Calculations on CH(ads) on Cu(111) with rev-vdW-DF2 yield a shortest adsorbate-to-substrate C–Cu bond distance of 1.90 Å and a C–H bond distance in the adsorbate of 1.10 Å.
With r2SCAN+rVV10, we obtain for benzene adsorbed on bare Cu2O(111) (molecular adsorbate, areal density 0.81 nm⁻²) a shortest C(adsorbate)-Cu(surface) bond length of 2.12 Å and a largest change in C–C bond distance upon adsorption of 0.024 Å.